{"compound": "RuSi", "space_group": "Pm3̄m", "system": "fully relaxed (110)[11̄0] shear deformation", "method": "r2SCAN", "strain normal to the shear plane at 1.4% shear strain [%]": 0.0, "strain normal to the shear plane at 3.5% shear strain [%]": 0.2, "strain normal to the shear plane at 7% shear strain [%]": 0.7, "strain normal to the shear plane at 10.5% shear strain [%]": 1.6}
{"compound": "monoclinic HfO2", "space_group": "P21/c", "system": "N on O's site next to N on O's site, on the O site with 3 Hf neighbours at a mean 2.08 Å and the O site with 3 Hf neighbours at a mean 2.08 Å, net spin 1 μB at charge +3 and 2 μB at charge +2, in a metastable form at charge +2", "method": "HSE06", "remark": "it has rearranged away from the named sites; such values missed their lab check", "E(q = +3, R_eq of q = +2) − E(q = +3, R_eq of q = +3) [eV]": 1.49, "HR factor, q = +3, starting at the q = +2 geometry": 41, "effective phonon energy at charge +3, +3/+2 configuration coordinate [meV]": 32, "E(q = +2, R_eq of q = +3) − E(q = +2, R_eq of q = +2) [eV]": 1.43, "HR factor, q = +2, starting at the q = +3 geometry": 34, "effective phonon energy at charge +2, +3/+2 configuration coordinate [meV]": 38}
{"compound": "CH₂CH₂OH adsorbed on the MeCp-precovered Rh(111) surface (1.9 MeCp/nm²)", "system": "surface cell area 1.57 nm²", "method": "rev-vdW-DF2", "net charge of the adsorbed species by Bader analysis [e]": -0.18, "ΔΦ (after minus before adsorption) [eV]": -0.11, "highest adsorbate normal-mode frequency (harmonic approximation) [cm⁻¹]": 3453}
{"compound": "wurtzite ZnO", "system": "substitutional Rh on the Zn site, most stable configuration of each charge state", "method": "DD-r²SCAN", "remark": "not checked against measurements", "(+/2+) defect level above the top of the valence band [eV]": 0.99, "dε(+2/+1)/dP, referenced to the VBM [meV/GPa]": -12, "rate of change with pressure of E_C − E_T for the (+2/+1) level [meV/GPa]": 27}
{"compound": "adsorbate-free Ir(111)", "system": "band of the Si-Cl stretch of Cl bonded to Ir and Si (mixed with the symmetric Ir-Si stretch of SiH bonded to Cl and two Ir; the higher in wavenumber of 2 such; one mode per cell) at the reacting site before the step SiH2Cl* → SiH2* + Cl* (earlier: SiH2Cl2 dissociates at its bond to Cl), cell area 1.0 nm²", "method": "rev-vdW-DF2", "remark": "such values missed their lab check in r2SCAN+rVV10; one H had left the Si atom beforehand, which the equation doesn't show", "harm. freq. [cm⁻¹]": 451}
{"compound": "the reaction SiH3N(CH3)2* → N(CH3)2* + SiH3* on Si-terminated NbSi2(10-12) precovered with 7.8 CH3 per nm²", "system": "1.53 nm² cell", "method": "harmonic transition-state theory on RPBE//rev-vdW-DF2", "remark": "the saddle has no imaginary mode on a rigid slab; the surface itself rearranges; the layer rearranges into a higher form than its reference, and a lower one may exist; may include a further rebuilding of the surface; may be too fast, as any rise to the separated fragments isn't counted", "log₁₀ of the reaction probability per gas-surface collision at 300 °C, without blocking by the layer": -32.2}
{"compound": "aqueous complex formation ([Mn(C₂H₇NO)(H₂O)₄]^2+ + C₂H₇NO = [Mn(C₂H₇NO)₂(H₂O)₂]^2+ + 2 H₂O)", "system": "ligand, in any protonation state: ethanolamine", "method": "r²SCAN-D4/SMD//B3LYP-D4 with no outer waters", "remark": "the same calculation in ωB97M-V/SMD missed its lab check; the method's mean absolute error on like measurements is 10.1 log units", "common logarithm of the equilibrium binding constant at 25 °C": 3.9}
{"compound": "gas-phase conversion of SiH₂I₂ to SiHI₂SiCl₃ via silylation by SiHCl₃ with release of H₂", "method": "ωB97X-D3(BJ)", "Si-Si distance (new bond in the first product) [Å]": 2.31, "Si-Si Mayer bond order (new bond in the first product)": 0.91, "Hirshfeld charge q(Si) at the first product's reaction site [e]": 0.15, "H–H bond distance (new bond, second product) [Å]": 0.76, "Mayer BO (new H-H bond, product 2)": 1.00}
{"compound": "reaction Al(C2H5)* + H* → Al* + C2H6* on Al-terminated D023-ZrAl3(110)", "method": "optB88-vdW//rev-vdW-DF2", "remark": "this method puts whole depositions too far uphill", "ΔE of reaction with adsorbates at infinite separation [eV]": -0.06}
{"compound": "Cu diffusion along the coherent interface of Al(111) with Ti-terminated TiN(111)", "system": "domain-matched at 1:1 surface unit cells, 0° twist, TiN carrying strains of -5.6% and -5.6%", "method": "RPBE", "remark": "the same calculation in r2SCAN missed its lab check; an idealized interface", "energy of substitutional Cu relative to the lowest-energy Cu configuration there [eV]": 0.00, "relative energy of the substitutional Cu–vacancy pair on Al sites, referenced to the most stable Cu state there [eV]": 0.67}
{"compound": "theta-Al₂O₃", "system": "substitutional Si on the Al site neighboring substitutional Hf on the Al site, charge +1, spin 1/2, on the Al site with 4 O at a mean 1.77 Å and the Al site with 6 O at a mean 1.93 Å, about Cs symmetry, nucleus: Al with 4 O at 1.76 to 1.79 Å, 2.99 Å from the atom with the most spin, mean of 2 alike", "method": "r²SCAN on HSE06 geometries", "remark": "this charge is never the stable one; the isotropic part lacks core polarization", "²⁷Al isotropic hyperfine coupling constant [MHz]": 14.5, "²⁷Al anisotropic hyperfine constant b (A∥ = a + 2b) [MHz]": 5.56}
{"compound": "Ni2Si", "space_group": "Pnma", "system": "Zr on Si's site, rich limits set by the pure elements or spontaneous vacancies, ignoring other compounds", "method": "RPBE on r²SCAN geometries", "remark": "not checked against measurements", "defect formation energy of dissolved Zr, Ni-rich chemical potentials, bulk Zr reference [eV]": -0.44, "defect formation energy of dissolved Zr, Si-rich chemical potentials, bulk Zr reference [eV]": 1.11}
{"compound": "one NH3 molecule on free-standing monolayer h-BN with a 16-atom hole (four rings, fused as in pyrene) whose 10 rim atoms each carry one H", "system": "the relaxed defect's two sides differ, and one is called the upper, at the transition state for passing through", "method": "r²SCAN+rVV10", "remark": "within the noise", "9th highest harmonic frequency from the guest-only partial Hessian [cm⁻¹]": 97, "10th highest harmonic frequency from the guest-only partial Hessian [cm⁻¹]": 56, "harmonic wavenumber of the guest with the sheet held still (11th highest mode, negative if imaginary) [cm-1]": -42}
{"compound": "Mg at the Σ3 (111)[1-10] symmetric tilt grain boundary in bcc W", "system": "substituting on the most open W site, one solute atom per 0.70 nm²", "method": "r2SCAN", "remark": "this method missed its lab check", "solute segregation energy, referenced to a substitutional site in bulk W (negative values favour segregation) [eV]": -0.77}
{"compound": "gaseous InCl2(NC4H8)", "system": "name: dichloro(pyrrolidino)indium", "method": "G0W0@ωB97X-D3(BJ)//ωB97X-D3(BJ)", "remark": "not checked against measurements", "binding energy of occupied level 20, counted from the highest, with levels of like energy grouped [eV]": 23.9, "binding energy of occupied level 21, counted from the highest, with levels of like energy grouped [eV]": 24.3, "binding energy of occupied level 22, counted from the highest, with levels of like energy grouped [eV]": 25.6, "binding energy of occupied level 23, counted from the highest, with levels of like energy grouped [eV]": 25.6, "binding energy of occupied level 24, counted from the highest, with levels of like energy grouped [eV]": 25.9, "binding energy of occupied level 25, counted from the highest, with levels of like energy grouped [eV]": 25.9}
{"compound": "nitrogen vacancy near the interface of (11̄00)-oriented GaN with SiO₂", "system": "d = 1.7 Å from interface 1 into GaN, NN: 4 Ga", "method": "HSE06", "remark": "one site in one model; the defect moves or rebonds away from this site; its rebonding leaves an atom further out short of a bond; this method missed its lab check; includes rebonding", "vertical transition level relative to the valence band maximum of GaN, q = +2 → +1 [eV]": 1.64, "E_relax after vertical transition (+2 → +1) [eV]": 1.44, "ΔQ (+2/+1) [amu^½ Å]": 6.5}
{"compound": "amorphous SiO₂ surface with 4.1 OH groups per nm²", "system": "band of the bend of OH bonded to Hf and Si (the lower in wavenumber of 2 such; one mode per cell) at the reacting site before the step (O)2HfCl2* + H2O → (O)2HfCl(OH)* + HCl (earlier: HfCl4 binds at O-H and loses Cl as HCl, then the grafted group loses Cl as HCl to another O-H), cell area 1.5 nm²", "method": "rev-vdW-DF2", "remark": "not checked against measurements; one small patch, and a learned potential made the glass; less sure, as it couples to atoms that were held", "out-of-plane IR intensity per cell [km/mol]": 12}
{"compound": "amorphous InGaZnO4 of low density (5.53 g/cm³)", "system": "O atom (bonded to 3 In and 1 Zn; 3.81 Å from the defect) at an O vacancy with one H 2.5 Å away (charge -1; as H on metal; the missing O was bonded to 4 In; the metals nearest to the vacant site are In at 1.9 Å, In at 2.0 Å, In at 2.5 Å, In at 2.7 Å and Ga at 3.6 Å)", "method": "r2SCAN", "remark": "not checked against measurements; a learned potential made the glass; metals trap two of the electrons, and in HSE06 such forms are almost never as stable as charge +1; includes a lasting rearrangement of the glass; without the cell's charged background, about 0.2 eV higher per unit of positive charge; with the core hole its sign may differ", "initial-state ΔBE(O 1s) vs. the O mean in the defect-free film [eV]": 0.72, "defect-induced initial-state shift in the O 1s binding energy of the same atom [eV]": 0.32}
{"compound": "beta-Ga₂O₃", "space_group": "C2/m", "system": "substitutional Zr on the Ga site neighboring substitutional Li on the Ga site, most stable configuration of each charge state", "method": "r2SCAN", "remark": "its two charges lie on unlike sites or axes; one charge would lose its carrier to a band; not checked against measurements", "(0/+) defect level above the top of the valence band [eV]": -0.06, "dε(+1/0)/dP, referenced to the VBM [meV/GPa]": -12, "rate of change with pressure of E_C − E_T for the (+1/0) level [meV/GPa]": 57}
{"compound": "thermal ALD cycle MoF₆ / purge / NH₃ / purge for Mo on Mo(111)", "system": "doses: 10 Pa for 2 s then 100 Pa for 10 s, with 5 s purges", "method": "a mean-field microkinetic model on rev-vdW-DF2 (worse than guessing on published processes)", "remark": "this model missed its lab check; saturation is unsure, as dense layers rebuild the surface; etching; that may be false, as this functional puts deposition too far uphill", "net Mo atom uptake per ALD cycle at 300 °C [atoms/nm²]": -4.0, "net Mo atom uptake per ALD cycle at 400 °C [atoms/nm²]": -6.0}
{"compound": "Fe at the Σ11 (113)[11̄0] symmetric tilt grain boundary of fcc Cu", "system": "0.85 nm² per solute atom", "method": "RPBE", "remark": "only its sign in r2SCAN was checked against measurements", "Rice-Wang change in cleavage work per impurity atom (negative when embrittling), impurity at its minimum-energy site on either cleaved surface [eV]": -0.09}
{"compound": "clean cation-polar (A) GaAs(111)-2×2 surface", "system": "reaction Ga(C2H5)3(g) → Ga(C2H5)2* + C2H5* (dissociative adsorption; Ga(C2H5)2 goes to the As atom and C2H5 to the Ga atom) at two bonded surface atoms (bare Ga and bare As), 1.66 nm² surface cell", "method": "r²SCAN+rVV10", "change in activation energy on including ZPE, with the adsorbed state as the initial state [eV]": 0.01, "difference in zero-point energy between the transition state and the separated reactants [eV]": 0.00, "ZPE shift of the initial-state adsorption energy (before reaction) [eV]": -0.01, "ΔE_ZPE of the product state, referenced to the separated reactants [eV]": 0.03}
{"compound": "RuAl", "space_group": "Pm3̄m", "system": "C_i–C_i defect pair, CsCl-type structure, 108-site supercell, separation 3.06 Å, 2 shared host neighbours, each C with 2 Al and 4 Ru neighbours", "method": "r2SCAN", "V_rel(pair) − ΣV_rel(isolated defects) [Å3]": 0.3, "maximum displacement d_max of the host atoms [Å]": 0.44, "net Bader charge of carbon [e]": -1.52, "nearest C–Al separation [Å]": 1.93}
{"compound": "wurtzite AlN", "system": "substitutional Os on the Al site, charge -2, spin 3/2, about C3v symmetry, nucleus: Al with 4 N at 1.83 to 1.92 Å, 3.09 Å from the atom with the most spin, mean of 6 alike", "method": "PBEsol on HSE06 geometries", "²⁷Al quadrupolar coupling constant [MHz]": -6.32, "N↑ − N↓ in the atom's Voronoi cell [electrons]": 0.036}